Calculated properties

We ran HSE06 on monoclinic TlSbO2 (C2/c) and found that its calculated bandgap in the monolayer limit is 3.81 eV.
We ran HSE06 on the (01-1) surface of SrBi2B4O10 (P-1) (ending in O over O and Bi, from the bulk band edges) and found that its electron affinity χ is 2.18 eV.
We ran r2SCAN with HSE06 band edges on O vacancy in BaSi6ON8 (Imm2) (in the growth that favours it most) (remark: further charges may be stable) and found that its E_f(q = 0, EF = E_VBM) is 0.53 eV, its E_f(q = -1, EF = E_VBM) is 5.21 eV, its E_f(q = -2, EF = E_VBM) is 10.13 eV, its E_f(q = -3, EF = E_VBM) is 15.82 eV and its E_f(q = -4, EF = E_VBM) is 22.01 eV.
We ran HSE06 on Cl migration by the vacancy mechanism in Al2O3 (C2/m) (θ-phase, on O's site, paired with a vacancy of O, charge +1) (remark: At the highest saddle the closed shell isn't the lowest electronic state) and found that its Em along [0 1 0] is 4.69 eV and its max. ETS over solute jumps is 3.67 eV.
When the (111) surface of YCu2O4 (C2/c) (ending in Cu over O and, on the other side, ending in O over O and YO) is calculated with r²SCAN, the mean specific surface energy is 1.32 J/m², the position of filled surface states above the valence band edge is 0.25 eV and the isotropic part of the mean tensile surface stress is 1.6 N/m.
We ran r2SCAN with HSE06 band edges on an oxygen vacancy (V_O) in monoclinic RbBiCr4O14 (P21/c) (Wyckoff position 4e at (0.13, 0.22, 0.87)) (remark: further charges may be stable) and found that its ZPL energy for hole capture by the +1 charge state is 1.72 eV, its E_rel (h⁺ capture at q = +1) is 0.69 eV, its mean phonon energy Eph for capture of a hole by the +1 charge state is 79 meV, its classical hole capture barrier (q = +1) is 0.38 eV, its luminescence peak if a centre of charge +1 captures a hole radiatively is 1.03 eV and its free-to-bound emission linewidth at room temperature (hole capture in charge state +1) is 0.58 eV.
We ran r²SCAN on the (100) surface of BaCuN (C2/c) (ending in half a plane of Cu over Ba) and found that its shift of the outer Cu atoms toward the vacuum, relative to the slab midplane is 0.03 angstrom.
When the tetragonal YbGa2Al2 (101) surface (I4/mmm) (Al termination above Ga) is calculated with r²SCAN, the workfunction is 4.44 eV.
We ran r²SCAN on the orthorhombic Ca2ZrS4 (010) surface (Pbam) (S termination above Ca) and found that its energy of the lowest unoccupied surface state below the CBM is 0.22 eV and its directionally averaged tensile surface stress is -0.3 N/m.
When an oxygen self-interstitial (O_i) in rutile SnO2 is calculated with r2SCAN with HSE06 band edges, the zero-phonon transition energy for electron capture by the q = +1 defect is 2.07 eV, the lattice relaxation energy for electron capture by the +1 charge state is 0.79 eV, the ⟨ħω⟩ (e⁻ capture, initial q = +1) is 62 meV, the S (Huang–Rhys, lower bound) for e⁻ capture at q = +1 is 12.8, the classical electron capture barrier ΔEb (initial charge +1) is 0.52 eV and the emission maximum assuming radiative electron capture by a center of charge +1 is 1.28 eV.
When the K2NiF4-type Ba2ZrS4 (001) surface (S termination above Ba) is calculated with r2SCAN+rVV10, the surface formation energy is 0.50 J/m².
When Mg on Y's site in K-phase YSiO2N (C2/c) (site 4e at 0 0.01 0.25) is calculated with r2SCAN with HSE06 band edges (remark: further charges may be stable; By its imaginary polar vibration the perfect crystal would distort at 0 K, and these numbers are for the undistorted form), the unpaired electron count at charge 0 is 1 and the unpaired electron count at charge -1 is 0.00.